Simulation summary

* Zr2Mn3Be14 (space group R-3m, rhombohedral): DFT (r2SCAN) crystallographic density D_x 3.92 g/cc, decomposition energy ΔE_d (compound minus competing phases) 137 meV/atom, cohesive energy (E_coh) 4.02 eV/atom, DOS(E_F) 0.36 per eV per atom
* Cu4O (space group P63/mmc, hexagonal): DFT (r2SCAN) crystallographic density D_x 8.36 g/cc, decomposition energy ΔE_d (compound minus competing phases) 215 meV/atom, cohesive energy (E_coh) 3.78 eV/atom, DOS(E_F) 0.45 per eV per atom
* Ti6N (space group R-3): DFT (r2SCAN) crystallographic density D_x 4.65 g/cc, decomposition energy ΔE_d (compound minus competing phases) 12 meV/atom, cohesive energy (E_coh) 5.31 eV/atom, DOS(E_F) 0.79 per eV per atom
* Pb2TiO3 (space group Cm, monoclinic): r2SCAN+U+rVV10 crystallographic density D_x 8.98 g/cc, decomposition energy ΔE_d (compound minus competing phases) 31 meV/atom, DOS(E_F) 0.10 per eV per atom
* Cr2WO7 (space group Cm, monoclinic): DFT (r2SCAN) crystallographic density D_x 5.60 g/cc, decomposition energy ΔE_d (compound minus competing phases) 287 meV/atom, cohesive energy (E_coh) 5.43 eV/atom, DOS(E_F) 0.34 per eV per atom
* Pr2Cd6O8(O2) (space group C2/m, monoclinic): DFT (r2SCAN) crystallographic density D_x 6.72 g/cc, decomposition energy ΔE_d (compound minus competing phases) 48 meV/atom
* Fe6ScGa2Ir3O18 (space group P-31m, trigonal): DFT (r2SCAN) crystallographic density D_x 7.10 g/cc, decomposition energy ΔE_d (compound minus competing phases) 123 meV/atom, cohesive energy (E_coh) 5.28 eV/atom
* Pt2TiGe (space group Fm-3m, cubic): DFT (r2SCAN) crystallographic density D_x 13.60 g/cc, cohesive energy (E_coh) 5.54 eV/atom, DOS(E_F) 0.69 per eV per atom